DFT results

SbGaAlN3 (Cc) by PBEsol => Sb-site bond length averaged over the 4 nearest neighbours 2.395 angstrom
InGa3Al2Sb6 (Cm) by PBE => Sb-site bond length averaged over the 4 nearest neighbours 2.726 angstrom
InGa2Sb2As (Cm) by r2SCAN => Sb-site bond length averaged over the 4 nearest neighbours 2.710 angstrom
LiSbO2 (C2/c) by PBEsol => Sb-site bond length averaged over the 4 nearest neighbours 2.338 angstrom
ordered Al0.5Ga0.5P0.5Sb0.5 (Pm) by PBEsol => Sb-site bond length averaged over the 4 nearest neighbours 2.626 angstrom
CsH2SbO4 (P2_1), with the lattice vectors of CsH2PO4 by PBE (remark: doubtful) => Sb-site bond length averaged over the 4 nearest neighbours 1.904 angstrom